{"formula": "Ru(0001), with a quarter layer of O in hcp hollows (2×2)", "case": "O atom (bonded to C and Hf, and to Ru of the surface; one of 2 alike) of intact adsorbed Hf(OtBu)4, coverage 0.57 per nm²", "xc": "RPBE ΔSCF on r2SCAN+rVV10 geometries", "remark": "its lab check passed, but had no case like this; a bond of the surface opens", "E_B(O 1s) (E_F = 0, calibrated to one experimental line) [eV]": 530.29}
{"formula": "gallium zinc oxide (amorphous, 1 Ga per 1 Zn)", "case": "O atom (neighbours Ga at 1.83 Å (which has 4 O), Ga at 1.93 Å (4 O), Ga at 1.97 Å (4 O); 2.11 Å from the defect) at an O vacancy (charge +2; the missing O was bonded to 2 Ga and 1 Zn; nearest metals Ga at 1.8 Å, Zn at 2.5 Å, Ga at 2.6 Å, Ga at 2.7 Å and Ga at 3.4 Å), broadening width 1 eV, energies corrected to reproduce the experimental peak in ZnO", "xc": "LAK with a full core hole on r2SCAN geometries", "remark": "such values missed their lab check; a learned potential made the glass; includes a lasting rearrangement of the glass", "O K-edge XANES onset energy at σ = 0.25 Mb [eV]": 532.91, "centre of gravity of the oxygen K-edge X-ray absorption spectrum over 528–548 eV [eV]": 538.56, "energy of the 1st of 3 peaks in the oxygen K-edge X-ray absorption spectrum [eV]": 534.4, "O K-edge photoabsorption peak location (no. 2 of 3) [eV]": 537.9, "E_peak (O K-edge absorption, peak 3 of 3) [eV]": 544.4}
{"formula": "hexagonal lanthanum sesquioxide", "case": "Mn atom occupying a La lattice site (Mn_{La}), charge +2, spin 1, about C3v symmetry, nucleus: La with 7 O at 2.32 to 2.85 Å, 3.43 Å from the atom with the most spin, mean of 3 alike", "xc": "HSE06", "remark": "hardly checked against measurements for such a metal; the isotropic part lacks core polarization", "smallest-magnitude principal value of the ¹³⁹La hyperfine tensor [MHz]": 16.2, "principal ¹³⁹La hyperfine coupling of second-largest magnitude [MHz]": 17.0, "principal ¹³⁹La hyperfine coupling of largest magnitude [MHz]": 23.9}
{"formula": "amorphous In-Ga-Zn oxide (In:Ga:Zn = 1:4:1)", "case": "Ga atom (bonded to 6 O; to 5 O without the defect; 2.53 Å from the defect) at an O vacancy holding two H (charge +2; as one H on metal and a hydroxyl; the missing O was bonded to 1 In, 1 Ga and 2 Zn; nearest metals Zn at 1.9 Å, Zn at 2.0 Å, Ga at 2.2 Å, In at 2.4 Å and Ga at 3.5 Å)", "xc": "r2SCAN", "remark": "not checked against measurements; a learned potential made the glass; the structure isn't a minimum in HSE06; without the cell's charged background, about 0.2 eV higher per unit of positive charge; with the core hole its sign may differ", "Ga 1s binding energy shift without final-state effects, relative to the Ga average in the defect-free film [eV]": 0.43, "Ga 1s binding energy shift in the initial-state approximation, relative to the same atom without the defect [eV]": 0.39}
{"formula": "OH-terminated amorphous SiO2 (4.1 OH nm⁻²)", "case": "Mo atom (in Cl2Mo; bonded to 2 Cl, and to 3 O of the surface) of the adsorbed product of the step O-H* + (O)2MoCl3* → (O)3MoCl2* + HCl (earlier: MoCl5 binds at O-H and loses Cl as HCl, then the grafted group loses Cl as HCl to another O-H), adsorbate coverage of 0.69 per nm²", "xc": "r2SCAN+rVV10", "remark": "one small patch, and a learned potential made the glass; the surface is metastable, as it has a lower form; the product may have lower forms", "smallest bond length d(Mo–Cl) [angstrom]": 2.24, "longest Mo–Cl bond length [angstrom]": 2.27, "shortest Mo–O_surf bond distance [angstrom]": 1.82, "d_max(Mo–O) to the surface [angstrom]": 2.07, "height above the topmost non-hydrogen atom of the adsorbate-free surface [angstrom]": 0.4}
{"formula": "GaF3 (bulk)", "sg": "R-3c", "case": "etch reaction GaF3(s) + iPrOH(g) → GaF2(OiPr)(g) + HF(g)", "xc": "ωB97M-V//r2SCAN+rVV10", "remark": "only r2SCAN+rVV10 has a lab check's verdict", "overall reaction energy, normalized per atom removed [eV]": 2.88}
{"formula": "a 4-atom Cu cluster on θ-TaN(0001), with a full layer of NH in the places of the next N", "case": "lowest form found, unreacted with the surface", "xc": "r2SCAN+rVV10", "remark": "this method missed its lab check; rests on an intact structure that is metastable against reacting with the surface; the program warned about an electronic state; the slab's magnetism may be an artefact; an idealized termination", "E_2 + E_2 − E_N (adsorbed clusters, N the total number of atoms) [eV]": 1.50}
{"formula": "the reaction Ti(CH3CH(CH3)O)* → Ti* + CH3CH(CH3)O* on Si/Ti-terminated C54-TiSi2(131) (axes a < b < c)", "xc": "harmonic transition-state theory on rev-vdW-DF2", "remark": "this method missed its lab check on barriers", "lg(k_fwd/s⁻¹) at 200 °C": 5.5, "lg(k_fwd/s⁻¹) at 300 °C": 6.8, "lg(k_fwd/s⁻¹) at 400 °C": 7.7, "log₁₀(k_−1/s⁻¹), reverse step, per site with θ = 1 for each reacting adsorbate, T = 300 °C": 12.0}
{"formula": "shorted VN/BaTiO3/VN ferroelectric capacitor (tetragonal P4mm film, all layers (001)-oriented)", "case": "16 cation planes thick, ending in TiO2 below and BaO above, rock-salt VN strained to fit the film, abrupt single-domain model, polarized away from the top interface, planes counted from the interface that the polarization points away from", "xc": "r2SCAN+rVV10", "remark": "not checked against measurements", "average Bader charge of the cations in cation plane 1 [e]": 1.50, "average Bader charge of the cations in cation plane 2 [e]": 2.18, "average Bader charge of the cations in cation plane 3 [e]": 1.56, "average Bader charge of the cations in cation plane 4 [e]": 2.25, "average Bader charge of the cations in cation plane 5 [e]": 1.56, "average Bader charge of the cations in cation plane 6 [e]": 2.27}
{"formula": "zinc monoselenide", "sg": "F-43m", "case": "selenium vacancy at the full screw dislocation, b = 1/2⟨110⟩, ξ ∥ ⟨110⟩, lowest-energy core among those found, 16.0 Å of line per defect", "xc": "dielectric-dependent r2SCAN hybrid on r2SCAN geometries", "remark": "the same calculation in r2SCAN missed its lab check in Si; the core shifts or is rebuilt, so it depends on the defects' spacing", "dislocation binding energy of the defect with charge +2, positive if attractive [eV]": 1.34}
{"formula": "TaI5(ads) on Al3Ta(110) (Al-term., 3.6 CH3CH(CH2)CH3/nm² preadsorbed)", "case": "surface cell area 1.4 nm²", "xc": "RPBE//rev-vdW-DF2", "remark": "the same calculation in rev-vdW-DF2 missed its lab check on clean surfaces; the layer rearranges into a higher form than its reference, and a lower one may exist", "adsorbate binding energy (negative = attractive) [eV]": 1.38}
{"formula": "substitutional antimony on an tantalum site in a-TaB2", "case": "averaged over the different sites", "xc": "r2SCAN", "remark": "not checked against measurements; a learned potential made the glass; some hops end in hardly any well; sites were chosen for an easy hop of the host's atom", "migration barrier into a neighboring Ta vacancy [eV]": 0.86}
{"formula": "RuTi (111) surface", "sg": "Pm-3m", "case": "Ru atom 0.84 Å below the topmost atom on the Ti-terminated face of a relaxed 15.9 Å thick (1×1) slab, opposite face Ru-terminated, cleaved between planes 0.89 Å apart", "xc": "r2SCAN", "remark": "r2SCAN probably overstates the clean faces' magnetism", "outward displacement from the ideal bulk position [angstrom]": -0.10, "lateral displacement relative to the bulk-terminated position [angstrom]": 0.00, "Bader effective charge Q [e]": -1.81, "minimum Ru-Ti distance [angstrom]": 2.546, "atomic moment μ_at [μ_B]": 0.00}
{"formula": "3C-SiC", "sg": "F-43m", "case": "In on Si's site, charge -1", "xc": "PBEsol (partly with r2SCAN force constants) + T-matrix", "remark": "not checked against measurements; the defect's scattering is probably a little low; a charged defect's resonance can depend on the cell's size; from a small supercell, whose images affect the defect strongly", "lowest phonon resonance frequency (sharp or broad resonance) in the scattering phase shifts [THz]": 4.3}
{"formula": "CuCl (bulk)", "sg": "F-43m", "case": "etch reaction CuCl(s) + 2 NMe3(g) → CuCl(NMe3)2(g)", "xc": "HSE06-D3(BJ)//r2SCAN+rVV10", "remark": "only r2SCAN+rVV10 has a lab check's verdict", "overall reaction energy, normalized per atom removed [eV]": 0.40}
{"formula": "the gas-phase protolysis NbH3F2 + H2 → NbH4F + HF", "xc": "collision-limit rate theory on r2SCAN-D4//ωB97X-D3(BJ)", "remark": "the same calculation in ωB97M-V missed its lab check on rates; no saddle was found, and the real rate may be far lower", "log10 rate constant (upper bound, cm3 molecule-1 s-1, 100 °C, high-P limit)": -40.3, "log10 rate constant (upper bound, cm3 molecule-1 s-1, 200 °C, high-P limit)": -33.3, "log10 rate constant (upper bound, cm3 molecule-1 s-1, 300 °C, high-P limit)": -28.8, "log10 rate constant (upper bound, cm3 molecule-1 s-1, 400 °C, high-P limit)": -25.6}
{"formula": "(111) CdF2 surface", "case": "reaction Cd* + 2 F* + 2 HCOOH(g) → Cd vacancy + Cd(HCOO)2(g) + 2 HF(g) at a top Cd atom (originally bonded to 7 F), 1.50 nm² surface cell", "xc": "ωB97M-V//r2SCAN+rVV10", "remark": "r2SCAN+rVV10 missed its lab check on which materials etch", "overall reaction energy, normalized per atom removed [eV]": 3.88}
{"formula": "gallium zinc oxide (amorphous, 2 Ga per 1 Zn)", "case": "O atom (bonded to 3 Ga; 3.97 Å from the defect) at an O vacancy (charge 0; the missing O was bonded to 2 Ga and 2 Zn; nearest metals Zn at 1.6 Å, Zn at 1.6 Å, Ga at 1.9 Å, Ga at 2.5 Å and Ga at 3.5 Å)", "xc": "HSE06 on r2SCAN geometries", "remark": "such values missed their lab check; a learned potential made the glass", "¹⁷O quadrupole coupling C_Q (eQV_zz/h) [MHz]": 5.44}
{"formula": "indium zinc oxide (amorphous, 2 In per 1 Zn)", "case": "Zn atom (bonded to 4 O; 3.10 Å from the defect) at an O vacancy (charge +2; the missing O was bonded to 3 In; nearest metals In at 2.3 Å, In at 2.3 Å, In at 2.4 Å, Zn at 3.1 Å and In at 3.6 Å)", "xc": "r2SCAN", "remark": "not checked against measurements; a learned potential made the glass; without the cell's charged background, about 0.2 eV higher per unit of positive charge; with the core hole its sign may differ", "Zn 1s binding energy shift without final-state effects, relative to the Zn average in the defect-free film [eV]": 0.20, "Zn 1s binding energy shift in the initial-state approximation, relative to the same atom without the defect [eV]": -0.10}
{"formula": "an O vacancy with added F near the interface of amorphous HfO2 on amorphous In3GaZn2O8", "case": "1.2 Å into the amorphous In3GaZn2O8 from interface 1", "xc": "r2SCAN", "remark": "one site in one model; the defect moves or rebonds away from this site; a lower structure may be missing; not checked against measurements", "fluorine binding energy with respect to interstitial F 5.4 Å into amorphous In3GaZn2O8 (positive = bound), Fermi level at the valence-band maximum of amorphous In3GaZn2O8 [eV]": 1.81}
{"formula": "alpha-SnO", "sg": "P4/nmm", "case": "Y on Sn's site next to Y on Sn's site, charge +2, atom: Y with 5 O at 2.19 to 2.29 Å, part of the defect", "xc": "r2SCAN ΔSCF", "remark": "such values missed their lab check, which had only other elements", "Y 3d initial-state CLS vs. Y_Sn (q = +1) [eV]": -0.24}
{"formula": "a free-standing (0001) film of 6 cation layers cut from wurtzite (P63mc) ZnO", "case": "2×2 cell, with 1 × (O²⁻ added on the positive face and O²⁻ taken off on the negative face) per 36 Å² cell", "xc": "r2SCAN+rVV10", "remark": "not checked against measurements", "average Bader charge per cation in cation layer 1 from the P+ surface [e]": 1.24, "average Bader charge per cation in cation layer 2 from the P+ surface [e]": 1.26, "average Bader charge per cation in cation layer 3 from the P+ surface [e]": 1.27, "average Bader charge per cation in cation layer 4 from the P+ surface [e]": 1.27, "average Bader charge per cation in cation layer 5 from the P+ surface [e]": 1.27, "average Bader charge per cation in cation layer 6 from the P+ surface [e]": 1.21}
{"formula": "amorphous In-Ga oxide (In:Ga = 2:1)", "case": "O atom (bonded to 2 In and 1 Ga; 3.36 Å from the defect) at an O vacancy with one H 4.1 Å away (charge -1; as H on metal; the missing O was bonded to 1 In and 2 Ga; the metals nearest to the vacant site are In at 1.6 Å, In at 1.6 Å, In at 2.9 Å, In at 3.2 Å and Ga at 3.5 Å)", "xc": "LAK on r2SCAN geometries", "remark": "such values missed their lab check; a learned potential made the glass; metals trap two of the electrons, and in HSE06 such forms are almost never as stable as charge +1", "¹⁷O quadrupole coupling C_Q (eQV_zz/h) [MHz]": 5.02}
{"formula": "MeCpRh(CHD)/H2O thermal ALD of Rh on Rh(100)", "case": "doses: 10 Pa for 2 s then 100 Pa for 10 s, with 5 s purges, chd: 1,3-cyclohexadiene", "xc": "a mean-field microkinetic model on r2SCAN+rVV10//rev-vdW-DF2 (worse than guessing on published processes)", "remark": "this model missed its lab check; the model has no sink for the precursor's carbon, so any that stays limits growth; saturation is unsure, as dense layers rebuild the surface; no growth of Rh, with solid C favoured; that may be false, as this functional puts deposition too far uphill", "net Rh growth per cycle at 100 °C [atoms/nm²]": 0.00, "net Rh growth per cycle at 200 °C [atoms/nm²]": 0.00}
{"formula": "Ni(dmap) adsorbed on Ni/Si-terminated NiSi(111) precovered with 13.0 Si per nm²", "case": "1.54 nm² cell, dmap: 1-dimethylamino-2-propoxide", "xc": "rev-vdW-DF2", "remark": "this method missed its lab check on clean surfaces; the surface itself rearranges; the search may have missed a lower arrangement of the layer", "E_form (ref. Ni(s), CH4(g), H2O(g), NH3(g), H2(g)) [eV]": 1.73}
{"formula": "ordered In0.75Al0.25As", "sg": "P-43m", "case": "Re atom occupying an Al lattice site (Re_{Al}), chemically ordered alloy", "xc": "DD-RSH-CAM", "remark": "a charge may not be stable", "upper limit of the stable charge-state range [e]": 2}
{"formula": "a-GeS2", "case": "reaction S-S + HCl → S-Cl + H-S of one molecule with one S-S bond, representative 2.06 Å S–S bond, attacked S with 1 S + 1 Ge neighbours, leaving S with 1 S + 1 Ge at 95° to the bond", "xc": "rev-vdW-DF2 on r2SCAN+rVV10 geometries", "remark": "the same calculation in r2SCAN+rVV10 missed its lab check on reaction energies; a learned potential made the glass", "reaction energy relative to the gas-phase molecule and the pristine glass (negative = exothermic) [eV]": 0.38}
{"formula": "O vacancy with added H and OH near the interface of SiO2 on Si0.75Ge0.25(001) strained to Si", "case": "within Si0.75Ge0.25, 0.3 Å from interface no. 1", "xc": "r2SCAN", "remark": "one site in one model; this method missed its lab check", "O-H bond length, charge state 0 [angstrom]": 0.967, "harmonic O-H bond-stretching frequency, q = 0 [cm⁻¹]": 3733, "anharmonic O-H stretch wavenumber, charge state 0 [cm⁻¹]": 3550, "harmonic O–D stretching frequency, charge state 0 [cm⁻¹]": 2718, "anharmonic O-D LVM wavenumber, q = 0 [cm⁻¹]": 2620}
{"formula": "a 6-atom Mn cluster on Mo(110)", "case": "lowest form found, unreacted with the surface", "xc": "r2SCAN+rVV10", "remark": "this method missed its lab check", "island binding energy per atom with respect to well-separated adatoms (> 0 if bound) [eV]": 0.30, "energy cost of splitting off one atom as an isolated adatom [eV]": 0.43, "binding energy per atom relative to free atoms (positive = bound) [eV]": 3.61, "E_4 + E_2 − E_N (adsorbed clusters, N the total number of atoms) [eV]": 0.67, "E_3 + E_3 − E_N (adsorbed clusters, N the total number of atoms) [eV]": 0.74}
{"formula": "amorphous oxide with a metal composition of In:Ga:Zn = 2:3:1", "case": "O atom (neighbours Ga at 1.82 Å (which has 4 O), Ga at 1.88 Å (4 O), In at 2.23 Å (6 O); 1.76 Å from the defect) at an O vacancy (charge +2; the missing O was bonded to 1 In and 2 Ga; nearest metals Ga at 1.9 Å, Ga at 2.3 Å, In at 2.5 Å, In at 3.0 Å and Ga at 3.2 Å)", "xc": "HSE06 on r2SCAN geometries", "remark": "such values missed their lab check; a learned potential made the glass", "¹⁷O quadrupole coupling C_Q (eQV_zz/h) [MHz]": 5.64, "quadrupole asymmetry parameter η": 0.47}
{"formula": "indium gallium oxide (amorphous, 1 In per 2 Ga)", "case": "O atom (bonded to 1 In and 2 Ga; 2.53 Å from the defect) at an O vacancy holding one H (charge -1; as H on metal; the missing O was bonded to 1 In and 2 Ga; nearest metals Ga at 1.7 Å, Ga at 1.9 Å, In at 2.2 Å, In at 3.2 Å and Ga at 3.5 Å)", "xc": "r2SCAN", "remark": "not checked against measurements; a learned potential made the glass; the structure isn't a minimum in HSE06; metals trap two of the electrons, and in HSE06 such forms are almost never as stable as charge +1; without the cell's charged background, about 0.2 eV higher per unit of positive charge; with the core hole its sign may differ", "O 1s binding energy shift without final-state effects, relative to the O average in the defect-free film [eV]": -0.08, "O 1s binding energy shift in the initial-state approximation, relative to the same atom without the defect [eV]": 0.12}
{"formula": "hydrogen-covered AlN(0001)", "case": "neutral Y atom on Al's site, H on three of every four top atoms, 1.00 nm² cell", "xc": "HSE06-D3(BJ)//r2SCAN+rVV10", "remark": "r2SCAN+rVV10 missed its lab check; includes a rearrangement of the surface", "segregation energy from the fifth atomic layer to the top atomic layer (a covered site) (negative if favourable) [eV]": -2.60, "segregation energy from the fifth atomic layer to the top atomic layer (a threefold site) (negative if favourable) [eV]": -2.59, "segregation energy from the fifth atomic layer to the third atomic layer, negative if favourable [eV]": 0.18}